[DFT-LDA] (110)-oriented Mo4Ta surface in No. 87, 9.9-Å-thick slab: mean NN distance = 2.601 Å, distance between the top and bottom atomic planes of the slab = 8.576 Å, minimum interatomic distance = 2.482 Å
[r2SCAN meta-GGA] cubic BAs in F-43m, (110) surface, 15.2 Å film: mean NN distance = 2.049 Å, distance between the top and bottom atomic planes of the slab = 13.87 Å, minimum interatomic distance = 1.999 Å